β-Si3N4 (0001) surface with NH2 and NH densities of 6.0 and 6.0 nm⁻², respectively, reaction N-H* + Mo(NtBu)2(NMe2)2 → N-Mo(NtBu)2(NMe2)* + HNMe2 (first ligand exchange), 1.50 nm² cell
functional: RPBE//r2SCAN+rVV10
remark: r2SCAN+rVV10 missed its lab check on barriers; includes a rearrangement after desorption
overall barrier (largest rise from any state to a later one, desorption included): 2.63 eV

cubic zinc-blende AlN with 16.7% of the cations substituted by Dy, stress-free, one quasi-random Al40Dy8N48 cell
functional: HSE06 on r2SCAN+rVV10 geometries
remark: not checked against measurements; 4f levels left out
highest filled level relative to the wurtzite phase's (aligned at the anions): -0.05 eV
lowest empty level relative to the wurtzite phase's (aligned at the anions): -0.61 eV

the aqueous equilibrium [Cu(H2O)4]⁺ + Br⁻ ⇌ [CuBr(H2O)3] + H2O
functional: PBE0-D3(BJ)/SMD//B3LYP-D4 with 12 explicit outer waters
remark: the same calculation in ωB97M-V/SMD missed its lab check; the method's mean absolute error on like measurements is 2.2 log units
log10 of the binding constant at 25 °C: 5.0

bare NiSi(010), in the setting Pnma, whose b is the shortest axis, F atom (in FSi; bonded to Si) of reacted SiF2 (split into FSi (on Ni and Si) and F (on Si)), coverage 0.89 per nm²
functional: RPBE ΔSCF on r2SCAN+rVV10 geometries
remark: its lab check passed, but had no case like this; the thin slab distorts; the surface is metastable, as it has a lower form; other products may be lower
core-level F 1s binding energy (from the Fermi level, calibrated to one measured line): 685.00 eV

amorphous phase of In-Ga-Zn-O with 2:1:1 cation stoichiometry, Zn atom (neighbours O at 1.89, 1.90, 1.95 and 1.98 Å; nearest metal Zn at 2.70 Å; 2.35 Å from the defect) at an O vacancy (charge +2; the missing O was bonded to 2 In and 1 Zn; nearest metals In at 2.2 Å, Zn at 2.4 Å, In at 2.4 Å, In at 3.1 Å and Zn at 3.2 Å)
functional: r2SCAN
remark: not checked against measurements; a learned potential made the glass; without the cell's charged background, about 0.2 eV higher per unit of positive charge; with the core hole its sign may differ
initial-state Zn 1s binding-energy shift (relative to its element's mean in the defect-free film): 0.30 eV
initial-state Zn 1s binding-energy shift (relative to the same atom without the defect): 0.38 eV

HF adsorbed on Si(100)-(2×1), with one OH and one H on each dimer, and every OH on the same side of the row, coverage 0.85 per nm², intact
functional: r2SCAN+rVV10
remark: not checked against measurements
adsorption energy (negative if bound): -0.73 eV

oxidative addition PtCl2(CO)2(g) + CH4(g) → PtH(CH3)Cl2(CO)2(g)
functional: transition-state theory with Eckart tunneling on r2SCAN-D4//ωB97X-D3(BJ)
remark: the same calculation in ωB97M-V missed its lab check on rates; may be far slower at low pressure
log10 of the rate constant in cm³ molecule⁻¹ s⁻¹ (100 °C, high-pressure limit): -42.4
log10 of the rate constant in cm³ molecule⁻¹ s⁻¹ (200 °C, high-pressure limit): -36.0
log10 of the rate constant in cm³ molecule⁻¹ s⁻¹ (300 °C, high-pressure limit): -31.8
log10 of the rate constant in cm³ molecule⁻¹ s⁻¹ (400 °C, high-pressure limit): -28.9

wurtzite ZnO with Mg on 50% of the cation sites, with the dopants filling whole columns along c, stress-free, Zn24Mg24O48 cell
functional: r2SCAN
remark: not checked against measurements
electromechanical coupling kt²: 14.2 %

Si(SiH3)3-F + OH⁻ (Si-F cleavage in water, cluster model of halogen-etched Si), 2 further explicit waters, etchant at 1 mol/L, associative path
functional: ωB97M-V/SMD//B3LYP-D4
remark: this method missed its lab check; the change with temperature is unreliable; rough, as its top isn't a saddle
Gibbs energy barrier at 80 °C (largest rise from the reactants or any minimum reached first): 42.0 kJ/mol
log10 of the Eyring rate per bond in s⁻¹ (80 °C, 1 mol/L of etchant): 6.7

substitutional H on an O site in amorphous indium gallium oxide (In/Ga = 3/1), mean over sites
functional: r2SCAN
remark: a learned potential made the glass; not checked against measurements
reaction energy per H of filling the vacancy from H2 gas (negative if favourable) (charge 0 when empty and +1 when filled, Fermi level at the conduction band minimum): -0.72 eV
reaction energy per H of filling the vacancy from H2 gas (negative if favourable) (charge +2 when empty and +1 when filled, Fermi level at the conduction band minimum): 0.12 eV

gas-phase dissociative electron attachment e⁻ + ZrCp(NH2)2 → ZrCp(NH2)⁻ + NH2
functional: B2GP-PLYP-D3(BJ)//ωB97X-D3(BJ)
remark: not checked against measurements; a ground state's spin is unsure; spin-contaminated
thermochemical threshold energy at 0 K: 4.14 eV

amorphous In-Ga-O with In:Ga = 1:5, O atom (bonded to 3 Ga; 2.60 Å from the defect) at an O vacancy holding two H (charge +2; as one H on metal and a hydroxyl; the missing O was bonded to 3 Ga; nearest metals Ga at 2.0 Å, Ga at 2.2 Å, Ga at 2.6 Å, Ga at 3.2 Å and Ga at 3.4 Å)
functional: r2SCAN
remark: not checked against measurements; a learned potential made the glass; without the cell's charged background, about 0.2 eV higher per unit of positive charge; with the core hole its sign may differ
initial-state O 1s binding-energy shift (relative to its element's mean in the defect-free film): 0.22 eV
initial-state O 1s binding-energy shift (relative to the same atom without the defect): 0.03 eV

clean Ru(0001) surface, (cyclopentadienyl)trimethoxohafnium adsorbed on a full inhibitor layer of acetylacetone (enol) (bound by Hacac → C5H7O2* + ½ H2; 2.5 per nm²), less one molecule per cell,, 1.57 nm² cell
functional: transition-state theory on rev-vdW-DF2//r2SCAN+rVV10
remark: not checked against measurements; with estimated vibrations
log10 of the rate constant of molecular desorption in s⁻¹ (150 °C): 12.6

interstitial molecular O2 in amorphous gallium zinc oxide (Ga:Zn = 1:1), charge 0, as a triplet O2 molecule, with O bonded to no metal, and O bonded to Zn at 2.39 Å
functional: r2SCAN
remark: a learned potential made the glass
O-O bond length: 1.209 Å
highest harmonic wavenumber of the defect's atoms, with the host held: 1559 cm-1
mean Bader charge of that O: -0.04 e

RuO4/monoclinic HfO2(-111) adsorption system, bare surface, coverage 0.76 per nm², intact
functional: r2SCAN+rVV10
remark: not checked against measurements; the gap nearly closes, so it's sensitive to the cell and method
adsorption energy (negative if bound): -1.41 eV

a Si vacancy near the interface of SiO2 on Si(001) under 1.5% biaxial tension, 7.6 Å into the Si from interface 1, at a site bonded to 4 Si
functional: HSE06
remark: one site in one model; one charge is only metastable; the defect moves or rebonds away from this site; this method missed its lab check; includes rebonding
vertical level above valence band of Si (charge -1 to -2): 1.31 eV
relaxation energy after the vertical transition (charge -1 to -2): 0.37 eV
vertical level above valence band of Si (charge -2 to -1): 0.69 eV
relaxation energy after the vertical transition (charge -2 to -1): 0.25 eV
mass-weighted displacement ΔQ between the charge states (-1/-2): 8.8 amu^½ Å

aqueous cleavage of the Zn-O bond of Zn(OH)(H2O)2-OZn(OH)(H2O)2 (a cluster model of an oxide of In, Ga, Zn or Sn, such as IGZO or ITO) by oxalic acid, 3 further explicit waters, etchant at 1 mol/L, a path on which the metal first binds the new group
functional: ωB97M-V/SMD//B3LYP-D4
remark: this method missed its lab check; includes the metal's uptake of water; the metal may hold too few waters; forms with a further bridge, which can be much lower, were left out
electronic energy of the reactant complex relative to the separated reactants: -160.3 kJ/mol
electronic energy of the first transition state relative to the separated reactants (Zn-O forms): -159.2 kJ/mol
electronic energy of the first intermediate relative to the separated reactants (with the bond whole and a new group other than water on the metal): -173.8 kJ/mol
electronic energy of the second transition state relative to the separated reactants (Zn-O forms): -158.2 kJ/mol
electronic energy of the second intermediate relative to the separated reactants (with the bond whole and a new group other than water on the metal): -191.1 kJ/mol
electronic energy of the third transition state relative to the separated reactants (Zn-O breaks): -155.3 kJ/mol

the aqueous cleavage of the Si-Ge bond of SiH2(GeH3)-GeH3 (a cluster model of SiGe) by water, 3 further explicit waters, in pure water, associative path
functional: PBE0-D3(BJ)/SMD//B3LYP-D4
remark: this method missed its lab check; the change with temperature is unreliable; ωB97M-V's barriers for Ge and SiGe are far above those from measured etch rates
log10 of the Eyring rate per bond in s⁻¹ (80 °C, in pure water): -5.2
log10 of the Eyring rate per bond in s⁻¹ (160 °C, in pure water): -3.3

hydrogenated amorphous silicon carbonitride (SiCN:H) with 39% H (modelled as Si36N22C28H54), reaction Si-N + NH3 → Si-NH2 + H-N of one molecule with one Si-N bond, at one 1.72 Å bond picked as typical, with the attacked Si bonded to 3 N and 1 C, and the leaving N to 1 H and 2 Si at angles of 118° and 128° to the bond
functional: rev-vdW-DF2 on r2SCAN+rVV10 geometries
remark: the same calculation in r2SCAN+rVV10 missed its lab check on reaction energies; the glass is a bond-switching model; other bonds change too
reaction energy (from the free gas and the empty glass, negative if favourable): 0.73 eV

slab model of the orthorhombic Pca21 Hf0.5Zr0.5O2 (010) surface (free-standing, 6 cation layers), polar axis c, Hf and Zr in alternate planes, with 2 HCl taken up on each face per 27 Å² cell
functional: r2SCAN+rVV10
remark: not checked against measurements
surface energy (mean of both faces, relative to the crystal and free HCl at 0 K): -0.28 J/m²
energy relative to the bulk monoclinic (P21/c) phase and free HCl at 0 K: -39.6 meV per cation
energy of the crystal that it was cut from relative to the bulk monoclinic (P21/c) phase: 38.7 meV per cation
energy change from the bare film (per HCl taken up, negative if favorable): -2.060 eV

gas-phase reaction SeCl(NH2) → SeCl + NH2
functional: a collision-limit estimate on CCSD(T)//PBE0-D3(BJ)
remark: not checked against measurements
log10 of an upper bound on the high-pressure rate constant in s⁻¹ (200 °C): -10.4
log10 of an upper bound on the high-pressure rate constant in s⁻¹ (300 °C): -5.6
log10 of an upper bound on the high-pressure rate constant in s⁻¹ (400 °C): -2.2

amorphous phase of In-Ga-Zn-O with 1:4:1 cation stoichiometry, Ga atom (bonded to 5 O; 3.13 Å from the defect) at an O vacancy (charge 0; the missing O was bonded to 3 Ga; nearest metals Ga at 1.5 Å, Ga at 1.7 Å, Ga at 2.3 Å, Ga at 3.1 Å and Zn at 3.1 Å)
functional: r2SCAN
remark: not checked against measurements; a learned potential made the glass; with the core hole its sign may differ
initial-state Ga 1s binding-energy shift (relative to its element's mean in the defect-free film): 0.21 eV
initial-state Ga 1s binding-energy shift (relative to the same atom without the defect): -0.03 eV

gas-phase abstraction Ir(acac)(cod) + H → Ir(cyclo[CH2CH2CHCHCH2CHCHCH])(acac) + H2, acac: acetylacetonate, cod: 1,5-cyclooctadiene
functional: transition-state theory with Eckart tunneling on PW6B95-D3(BJ)//ωB97X-D3(BJ)
remark: not checked against measurements
log10 of the rate constant in cm³ molecule⁻¹ s⁻¹ (100 °C, high-pressure limit): -11.6
log10 of the rate constant in cm³ molecule⁻¹ s⁻¹ (200 °C, high-pressure limit): -11.4
log10 of the rate constant in cm³ molecule⁻¹ s⁻¹ (300 °C, high-pressure limit): -11.2
log10 of the rate constant in cm³ molecule⁻¹ s⁻¹ (400 °C, high-pressure limit): -11.1

single Cu adatom at a B-type step on Cu(111) with Si in every other edge site
functional: r2SCAN+rVV10
remark: this method missed its lab check on metal adatoms; the added element's arrangement is assumed
adsorption energy at the step's foot, from the free atom (negative if bound): -3.817 eV